Calculated properties

Q: What does PBE give for HfNb3N4 [#44]?
A: The lattice constant a is 3.018 Å, the lattice constant b is 11.09 Å, the lattice constant c is 5.235 Å, the density is 9.724 g/cm³, the mean distance to the nearest neighbour is 2.211 Å and the shortest distance between two atoms is 2.202 Å.

Task: estimate the PBE result for Re [#194].
Answer: lattice constant a 2.774 Å, lattice constant c 8.949 Å, density 20.74 g/cm³, mean distance to the nearest neighbour 2.751 Å and shortest distance between two atoms 2.751 Å
As measured, Re (hexagonal, P63/mmc) has a density of 21.04 g/cm³ (293 K).

Q: What does PBEsol give for TaGeSi [#153]?
A: The lattice constant a is 4.853 Å, the lattice constant c is 6.644 Å, the density is 10.35 g/cm³, the mean distance to the nearest neighbour is 2.608 Å and the shortest distance between two atoms is 2.598 Å.

Q: What does PBE give for substitutional nitrogen on the oxygen site (next to 3 Mn) in Cd2Mn3O8 [#186] (substitution level 1/16)?
A: The lattice constant a is 5.909 Å, the lattice constant c is 10.35 Å, the mean distance from the doped site to its 3 nearest neighbours is 1.873 Å and the change in volume per atom is 0.162 %.

Q: What does r2SCAN give for moissanite-6H (SiC)?
A: The lattice constant a is 3.079 Å and the lattice constant c is 15.11 Å.
When it is measured, a = 3.081, c = 15.17 Å (6H, 300 K).

Q: What does PBE give for FeNiB2 [Pmc21]?
A: The lattice constant a is 3.052 Å, the lattice constant b is 3.936 Å and the lattice constant c is 5.261 Å.

Task: estimate the PBE result for substitutional nitrogen on the oxygen site in LiBiO3 [#167] (8.33% N substitution).
Answer: lattice constant a 5.469 Å, lattice constant c 14.52 Å, mean distance from the doped site to its 3 nearest neighbours 2.156 Å and change in volume per atom 0.919 %

Q: What does PBE+D3(BJ) give for Br substituting for S (site 1 of 4) in TaMo3S8 [Pmm2] (1 in 16)?
A: The lattice constant a is 3.191 Å, the lattice constant b is 12.10 Å, the lattice constant c is 5.536 Å, the mean distance from the doped site to its 3 nearest neighbours is 2.606 Å and the change in volume per atom is 1.493 %.